wurtzite AlN with Ga on 33.3% of the cation sites, stress-free, one quasi-random Al32Ga16N48 cell, lowest unconstrained path found for polarization reversal in 48 formula units by r²SCAN+rVV10 (remark: not checked against measurements) -> switching barrier 103.2 meV per formula unit
GaN (wurtzite), Lu content 16.7% of cation sites, (0001)-oriented film at -3% epitaxial strain, biaxial, one Ga₄₀Lu₈N₄₈ special quasirandom structure, uniform switching through the hexagonal layered (h-BN-type) phase by DFT-r2SCAN (remark: not checked against measurements) -> switching barrier 555.7 meV per formula unit, energy of the reversed state relative to the start, with the dopants left in place 2.5 meV per formula unit, spontaneous polarization (half the charge switched along c) 136.0 μC/cm²
AlN (wurtzite), B content 8.33% of cation sites, (0001) layer, 0% biaxial strain, one quasi-random Al₄₄B₄N₄₈ structure, lowest polarization-inversion path found with no constraint on the path, 48 formula units by DFT (LDA) (remark: not checked against measurements) -> switching barrier 87.8 meV per formula unit
wurtzite Ga0.75Sc0.25N with B on 12.5% of the cation sites, stress-free, one quasi-random Ga30Sc12B6N48 cell, lowest unconstrained path found for polarization reversal in 48 formula units by DFT-r2SCAN (remark: not checked against measurements) -> switching barrier 62.1 meV per formula unit
polar orthorhombic (Pca21) Hf0.5Zr0.5O2 with C on 6.25% of the cation sites, stress-free, one quasi-random Hf15Zr15C2O64 cell, uniform polarization reversal with oxygen crossing the cation planes, through Pbcm by DFT-r2SCAN (remark: not checked against measurements) -> switching barrier 212.4 meV per formula unit, energy of the reversed state relative to the start, with the dopants left in place -1.4 meV per formula unit, spontaneous polarization (half the charge switched along c) 72.3 μC/cm²
polar orthorhombic (Pca21) HfO2, (111) film at -1% biaxial strain, uniform polarization reversal with oxygen crossing the cation planes, through Pbcm by DFT-r2SCAN (remark: not checked against measurements) -> switching barrier 176.3 meV per formula unit, spontaneous polarization (half the charge switched along c) 68.2 μC/cm²
Pca2₁ Hf₀.₅Zr₀.₅O₂ with 6.25% Gd on cation sites, compensated by vacancies on 1.56% of O sites, film orientation (001), biaxial strain -2%, one Hf₁₅Zr₁₅Gd₂O₆₃ SQS, switching path: uniform, polar ↔ spacer layer swap by HSE06 on r²SCAN+rVV10 geometries (remark: not checked against measurements) -> switching barrier 48.7 meV per formula unit
polar orthorhombic (Pca21) HfO2 with Si on 6.25% of the cation sites, stress-free, one quasi-random Hf30Si2O64 cell, lowest unconstrained path found for polarization reversal in 32 formula units by DFT-PBEsol (remark: not checked against measurements; the path passes a structure below both polar states) -> switching barrier 17.1 meV per formula unit
titanium-doped HfO₂ in the polar Pca2_1 phase, Ti on 3.12% of cation sites, cell relaxed to zero stress, single Hf₃₁TiO₆₄ SQS, lowest-energy polarization inversion path found with no imposed uniformity, 32 f.u. by DFT-PBEsol (remark: not checked against measurements) -> switching barrier 59.0 meV per formula unit
AlN (wurtzite), Mg content 16.7% and Ta content 8.33% of cation sites, (0001)-oriented film at -1% epitaxial strain, biaxial, one Al₃₆Mg₈Ta₄N₄₈ special quasirandom structure, uniform switching through the hexagonal layered (h-BN-type) phase by DFT-r2SCAN (remark: not checked against measurements) -> switching barrier 399.7 meV per formula unit, energy of the reversed state relative to the start, with the dopants left in place 6.6 meV per formula unit, spontaneous polarization (half the charge switched along c) 132.2 μC/cm²
polar orthorhombic (Pca21) HfO2 with Be on 6.25% of the cation sites and compensating vacancies on 3.12% of the O sites, stress-free, one quasi-random Hf30Be2O62 cell, uniform polarization reversal through the tetragonal structure by DFT (LDA) (remark: not checked against measurements; the tetragonal structure is distorted) -> switching barrier 50.8 meV per formula unit, energy of the reversed state relative to the start, with the dopants left in place 30.1 meV per formula unit, spontaneous polarization (half the charge switched along c) 46.8 μC/cm²
Pca2₁ ZrO₂ with 3.12% Ba on cation sites, compensated by vacancies on 1.56% of O sites, (111) layer, +2% biaxial strain, one quasi-random Zr₃₁BaO₆₃ structure, lowest polarization-inversion path found with no constraint on the path, 32 formula units by HSE06 on r²SCAN+rVV10 geometries (remark: not checked against measurements) -> switching barrier 35.5 meV per formula unit